DFT results

[r²SCAN] Zn-for-Ti substitution at the (113) twin interface in TiSi2 with the C54 structure, substituting on the most compressed Ti site, one solute atom per 0.72 nm², with a the shortest axis and c the longest (remark: not checked against measurements): solute segregation energy, referenced to a substitutional site in bulk TiSi2 (negative values favour segregation) = -0.24 eV
[r²SCAN] Cl substituting for Si at the metastable form of the coincidence interface of C54 TiSi2(001) with N-terminated TiN(111), substituting on the most open Si site, one solute atom per 1.38 nm², matched at 7:19 surface cells, rotated by 4.2°, TiN strained by -3.1% and -3.6%, with a the shortest axis and c the longest (remark: not checked against measurements; an idealized interface, with no sites tried inside the TiN; the clean interface may be only metastable): solute segregation energy, referenced to a substitutional site in bulk TiSi2 (negative values favour segregation) = -1.39 eV
[GGA-PBEsol] Co substituting for Ti at the coincidence interface of C54 TiSi2(001) with Si-terminated 3C-SiC(111), one solute atom per 0.59 nm², matched at 3:7 surface cells, rotated by 10.7°, SiC strained by 1.6% and 1%, with a the shortest axis and c the longest (remark: not checked against measurements; an idealized interface, with no sites tried inside the SiC): min E_seg vs. substitutional solute in bulk TiSi2 (E_seg < 0: segregation favored) = -1.36 eV
[r²SCAN] As in place of Si at the coincidence-lattice heterointerface of C54 TiSi2(001) and N-terminated wurtzite AlN(000-1), substituting on the most compressed Si site, one solute atom per 0.79 nm², matched at 4:9 surface cells, rotated by 0.1°, AlN strained by 2.5% and 1.9%, with a the shortest axis and c the longest (remark: not checked against measurements; an idealized interface, with no sites tried inside the AlN): solute segregation energy, referenced to a substitutional site in bulk TiSi2 (negative values favour segregation) = -0.07 eV
[r2SCAN+rVV10] Co substituting for Ti at the coincidence interface of C54 TiSi2(001) with two sheets of graphene, substituting on the most compressed Ti site, one solute atom per 0.59 nm², matched at 1:4 surface cells, rotated by 0.1°, graphene strained by -2.8% and -3.4%, with a the shortest axis and c the longest (remark: not checked against measurements; an idealized interface, with no sites tried inside the graphene): solute segregation energy, referenced to a substitutional site in bulk TiSi2 (negative values favour segregation) = -0.16 eV